crystal; space group; theory; remark; result
MgBaSe2; P63/mmc; DFT-r2SCAN; -; hole conductivity effective mass (directional harmonic mean) 0.395 m0
ordered CsBr0.75I0.25; Cmmm; DFT-HSE06; doubtful; hole conductivity effective mass (directional harmonic mean) 2.189 m0
GeSSe; P21/c; HSE06+D3(BJ); -; "hole conductivity effective mass (directional harmonic mean) 0.737 m0; VRH shear modulus G 10.28 GPa; polycrystalline Young's modulus (Hill) 25.92 GPa; maximum zone-centre phonon frequency ω_max of the modelled cell 436.5 cm-1; Poisson's ratio (Voigt–Reuss–Hill average) 0.261"
Zn4Mg3Se7; R3m; DFT-PBEsol; -; "hole conductivity effective mass (directional harmonic mean) 0.357 m0; VRH shear modulus G 20.67 GPa; polycrystalline Young's modulus (Hill) 55.26 GPa; elastic stiffness coefficient c11 90.45 GPa; elastic stiffness coefficient c12 41.01 GPa"
AuF; I41/amd; DFT-PBEsol; -; "hole conductivity effective mass (directional harmonic mean) 0.509 m0; VRH shear modulus G 8.22 GPa; polycrystalline Young's modulus (Hill) 22.33 GPa; elastic stiffness coefficient c11 30.19 GPa; elastic stiffness coefficient c12 21.58 GPa"
Al2Ga2InN5; R3m; TM; -; hole conductivity effective mass (directional harmonic mean) 0.552 m0
ZnSc4As4S; R3m; r²SCAN+rVV10; -; hole conductivity effective mass (directional harmonic mean) 2.100 m0
BeLiKTe2; P3m1; DFT-PBEsol; -; "hole conductivity effective mass (directional harmonic mean) 0.454 m0; VRH shear modulus G 15.38 GPa; polycrystalline Young's modulus (Hill) 39.09 GPa; elastic stiffness coefficient c11 50.73 GPa; elastic stiffness coefficient c12 22.83 GPa"
Cu2SrSiS3Se; P1; TASK; -; hole conductivity effective mass (directional harmonic mean) 1.380 m0
SnCaCu2SSe3; Cm; AM05; doubtful; hole conductivity effective mass (directional harmonic mean) 0.726 m0
CaPb4S5; Immm; DFT-PBEsol; -; "hole conductivity effective mass (directional harmonic mean) 0.202 m0; VRH shear modulus G 32.82 GPa; polycrystalline Young's modulus (Hill) 83.36 GPa; Poisson's ratio (Voigt–Reuss–Hill average) 0.270; polycrystalline longitudinal sound velocity 3.914 km/s"
TaScO4; C2/m; r²SCAN+D3(BJ); doubtful; hole conductivity effective mass (directional harmonic mean) 6.937 m0